At the PBEsol level, MAX-phase niobium gallium carbide shows a lattice parameter a of 3.120 Å, a c-axis lattice parameter of 13.45 Å, a density of 7.836 g/cm^3 and a mean NN distance of 2.329 Å. In experiments on it, a = 3.13 Å (H phase (Cr2AlC type)) and the density is 7.73 g/cm³ (theoretical density from lattice parameters). According to r2SCAN+D3(BJ), ordered MoSe<sub>0.75</sub>Te<sub>1.25</sub> (Pm) (4 GPa) has a lattice parameter a of 6.100 Å, a lattice constant b of 3.377 Å, a c-axis lattice parameter of 12.90 Å, a density of 7.879 g/cm^3, a mean NN distance of 2.624 Å and a minimum distance from Se to its nearest neighbors of 2.509 Å. At the r2SCAN level, Sc<sub>2</sub>InN<sub>3</sub> (I4/mmm) (uniaxially strained by +1.5% along [110]) shows a lattice parameter a of 3.241 Å, a c-axis lattice parameter of 13.70 Å, a density of 5.697 g/cm^3, a mean NN distance of 2.230 Å, a minimum distance from Sc to its nearest neighbors of 2.209 Å and a longest center-to-vertex distance in the Sc coordination polyhedron of 2.313 Å. At the PBEsol level, Bi2RuAlO6 (Fm-3m) (at 4 GPa) shows a lattice parameter a of 7.642 Å, a density of 9.555 g/cm^3, a mean NN distance of 2.043 Å, a minimum distance from O to its nearest neighbors of 1.867 Å, a longest center-to-vertex distance in the O coordination polyhedron of 1.954 Å and a volume strain ε<sub>V</sub> of -1.868 %.